Computed values

orthorhombic intermetallic Nb₃Mn in Cmmm
functional: HSE03
cell volume per atom: 16.1 Å³ per atom

cubic calcium copper silicide (Ca₂CuSi) in Fm3̄m
functional: hybrid DFT (HSE06)
theoretical band-gap energy: 0.00 eV

tetragonal sodium manganese tin selenide (Na₂MnSnSe₄) in I4̄
functional: DFT-PBEsol
average electron effective mass: 0.56 m₀

Zr3C2N in I4/mmm
functional: DFT (r2SCAN)
E_f: -1.40 eV/atom

Mg2Zn5S7 in R3m, on the lattice of Mg2Cd5S7
functional: hybrid DFT (HSE06)
theoretical band-gap energy: 2.64 eV

rhombohedral Al₅As₂InN₄ in R3, under biaxial strain of +0.8% in the (0001) plane
functional: DFT-PBEsol
elastic strain energy: 1.540 meV atom⁻¹
average in-plane normal stress (+ tensile, − compressive): 1.933 GPa

Mg3ZnSe2Te2 in Amm2
functional: DFT-PBEsol
cell volume per atom: 28.4 Å³ per atom

monoclinic BiLaO₂S in P2₁/m
functional: DFT (r2SCAN)
highest Γ-point phonon frequency of the simulation cell: 459.8 cm⁻¹

Al4S4TeSe in Cm, -4.5% biaxial strain in the (100) plane
functional: HSE06+D3(BJ)
cell volume per atom: 19.8 Å³ per atom

monoclinic intermetallic W₂Ta₃ in C2/m
functional: DFT-PBEsol
lowest q = 0 optical phonon frequency ν_opt (minus sign if imaginary): 110.8 cm⁻¹

D03 Ta3W in Fm-3m
functional: PET-OMat-S (machine-learned potential)
lowest q = 0 optical phonon frequency ν_opt (minus sign if imaginary): 129.1 cm⁻¹

ZrTi2Ru in P4/mmm
functional: rev-vdW-DF2
theoretical band-gap energy: 0.00 eV

cubic sodium silver zirconium telluride (NaAg₃ZrTe₄) in P4̄3m
functional: DFT-PBEsol
lowest q = 0 optical phonon frequency ν_opt (minus sign if imaginary): 37.39 cm⁻¹
average electronic part of the relative permittivity: 6.889
zero-frequency electronic refractive index (directional average): 2.625
ne − no: 0.000

tetragonal Ge₂LaPdSi in I4mm
functional: DFT (r2SCAN)
cell parameter a: 4.480 angstrom
lattice constant c: 9.752 angstrom
D_calc: 7.105 g/cm^3
mean nearest-neighbour distance: 2.609 angstrom
shortest Ge–neighbor distance in the first coordination shell: 2.517 angstrom
maximum first-shell bond length around germanium: 2.613 angstrom

hexagonal C₂GeTi₄Zn in P6̄m2
functional: BEEF-vdW
E_f: -0.69 eV/atom

trigonal BGaP₂ in P3m1, under biaxial strain of +3% in the (0001) plane
functional: DFT-PBEsol
remark: without LO-TO splitting
top zone-centre optical mode: 723 cm⁻¹